DFT results

With DFT-HSE06, we obtain for the Sr_Ga defect in β-Ga2O3 (C2/m) (charge +2, spin 3/2, on the Ga site with 6 O at a mean 2.00 Å, about Cs symmetry, nucleus: Sr with 7 O at 2.33 to 2.76 Å, part of the defect, 2.38 Å from the atom with the most spin) (remark: a lower, rearranged state exists; a state with opposed spins is lower; the ground state is unsure) a net f spin on the atom (in its PAW sphere) of 0.003 electrons.

Calculations on the S_O defect in ordered Hf0.5Zr0.5O2 (Pc) (polar orthorhombic phase, Hf and Zr in alternate (001) planes, charge +3, spin 1/2, on the O site with 2 Hf and 1 Zr at a mean 2.11 Å, about C1 symmetry, nucleus: Zr with 7 O at 1.97 to 2.37 Å, 4.38 Å from the atom with the most spin) with DFT-HSE06 (remark: this charge is never the stable one) yield a net f spin on the atom (in its PAW sphere) of 0.001 electrons.